Computed values

YbPdAl2 (space group Cmcm, orthorhombic); PBEsol + SOC; high-energy cut-off of the phonon spectrum: 40 meV
Nb3Ru4Cu (space group I4/mmm, tetragonal); r²SCAN; high-energy cut-off of the phonon spectrum: 36 meV
LuHCl (space group R-3m, rhombohedral); r²SCAN; high-energy cut-off of the phonon spectrum: 150 meV
La8As3SeS4 (space group R-3m, rhombohedral); r²SCAN; high-energy cut-off of the phonon spectrum: 30 meV
D022 NbPd3 (space group I4/mmm); r²SCAN; high-energy cut-off of the phonon spectrum: 28 meV
ordered W0.75Mo0.25 (space group P4/mmm, tetragonal); PBEsol + SOC; high-energy cut-off of the phonon spectrum: 33 meV
BaRu2Ge2 (space group Fddd, orthorhombic); r²SCAN; high-energy cut-off of the phonon spectrum: 40 meV
Pd3S (space group Cmcm, orthorhombic); r²SCAN; high-energy cut-off of the phonon spectrum: 47 meV